Q: What does GGA-PBEsol give for Pd7Cu3 in C2/m, monoclinic?
A: The DOS near EF (about ±0.4 eV) is 1.042 states/eV per atom.

Task: estimate the r2SCAN+rVV10 result for neutral Mn on the Sb site (Mn(Sb)) (4-fold site) in CaMnSb2 in P4/nmm, tetragonal (simulation box of 32 atoms) (remark: not the ground state; doubtful).
Answer: DOS near EF (about ±0.4 eV) 0.382 states/eV per atom and net μ_spin per cell 39.53 μB

Task: estimate the GGA-PBEsol result for Ra2LuMoO6 in I4/mmm, tetragonal.
Answer: DOS near EF (about ±0.4 eV) 0.379 states/eV per atom

Task: estimate the TASK result for HfWRuC in P-6m2, hexagonal.
Answer: DOS near EF (about ±0.4 eV) 0.465 states/eV per atom

Q: What does LDA give for YScTe4 in C2/c, monoclinic?
A: The DOS near EF (about ±0.4 eV) is 0.349 states/eV per atom.

Q: What does GGA-PBEsol give for TiNbCAs in P-3m1, trigonal?
A: The DOS near EF (about ±0.4 eV) is 0.287 states/eV per atom.

Q: What does rVV10 give for a neutral Se vacancy (Vac(Se)) (site 4 of 4) in Mo3VSe8 in Imm2, orthorhombic (simulation box of 24 atoms)?
A: The DOS near EF (about ±0.4 eV) is 0.352 states/eV per atom, the spin polarization P close to the Fermi level is -5.69 %, the net μ_spin per cell is 1.125 μB and the largest on-site spin moment is 0.711 μB.

Q: What does GGA-PBEsol give for a neutral Pd vacancy (V(Pd)) in Cs2PdAuO4 in Amm2, orthorhombic (simulation box of 32 atoms)?
A: The DOS near EF (about ±0.4 eV) is 0.676 states/eV per atom.

Q: What does SOGGA give for Fe9PtNi2 in P4/mmm, tetragonal?
A: The DOS near EF (about ±0.4 eV) is 1.017 states/eV per atom, the spin polarization P close to the Fermi level is -47.82 % and the largest on-site spin moment is 2.687 μB.

Q: What does r²SCAN give for La4Pt3Zn in Pmm2, orthorhombic?
A: The DOS near EF (about ±0.4 eV) is 0.771 states/eV per atom.

Task: estimate the HISS result for Zn substituting for Pt in Nb2Mn3Pt in R-3m (1 in 4).
Answer: DOS near EF (about ±0.4 eV) 0.560 states/eV per atom

Q: What does HSE12s give for In substituting for Hf in Co2HfSi2 in I4/mmm (1 in 5)?
A: The DOS near EF (about ±0.4 eV) is 0.263 states/eV per atom.

Q: What does WC give for W replacing Sc (W(Sc)) (next to 7 Cu, 6 Sc and 1 Zn) in Sc6Cu5Zn in Cmmm, orthorhombic (substitution level 1/18)?
A: The DOS near EF (about ±0.4 eV) is 0.895 states/eV per atom.

Q: What does GGA-PBEsol give for PdAu2Zn5 in C2/m?
A: The DOS near EF (about ±0.4 eV) is 0.233 states/eV per atom.

Task: estimate the GGA-PBEsol result for Sn replacing Ga (Sn(Ga)) in Rh7Ga in Fm-3m, cubic (substitution level 1/4).
Answer: DOS near EF (about ±0.4 eV) 1.051 states/eV per atom

Q: What does LDA give for Zr4Pd4Cu4Ga2AlIn in I-42m?
A: The DOS near EF (about ±0.4 eV) is 0.417 states/eV per atom.

Task: estimate the GGA-PBEsol result for neutral Sc on the Hf site (Sc(Hf)) in Sc3HfZn4 in P4/mmm, tetragonal (simulation box of 32 atoms).
Answer: DOS near EF (about ±0.4 eV) 0.834 states/eV per atom

Q: What does HSE give for CoGa2 in Fm-3m, cubic?
A: The DOS near EF (about ±0.4 eV) is 0.437 states/eV per atom.

Task: estimate the r2SCAN+rVV10 result for Cl replacing Br (Cl(Br)) in Cs2MoBr6 in Fm-3m, cubic (substitution level 1/24).
Answer: DOS near EF (about ±0.4 eV) 0.334 states/eV per atom, spin polarization P close to the Fermi level 99.88 %, net μ_spin per cell 8 μB and largest on-site spin moment 1.623 μB

Task: estimate the HSE result for Sn replacing In (Sn(In)) (site 3 of 4) in LaY2In9 in P4/mmm, tetragonal (substitution level 1/18).
Answer: DOS near EF (about ±0.4 eV) 0.384 states/eV per atom

Q: What does HSE give for a neutral Mg vacancy (V(Mg)) (site 2 of 4) in Mg7CuO8 in P4/mmm, tetragonal (simulation box of 64 atoms)?
A: The DOS near EF (about ±0.4 eV) is 0.107 states/eV per atom.

Task: estimate the HISS result for TaSn3S2Se6 in P3m1, trigonal.
Answer: DOS near EF (about ±0.4 eV) 0.167 states/eV per atom

Task: estimate the r²SCAN result for S replacing Te (S(Te)) (10-fold site) in Tl5Te3 in I4/mcm, tetragonal (substitution level 1/12).
Answer: DOS near EF (about ±0.4 eV) 0.323 states/eV per atom

Task: estimate the OFR2 result for Al replacing In (Al(In)) in Mg6In2N in P4/mmm, tetragonal (substitution level 1/8).
Answer: DOS near EF (about ±0.4 eV) 0.322 states/eV per atom